Y5P4Te (space group No. 71) by r²SCAN -> colour CIELAB (L*) 64, colour CIELAB (a*) -1, colour CIELAB (b*) -2, colour CIELAB (C*) 3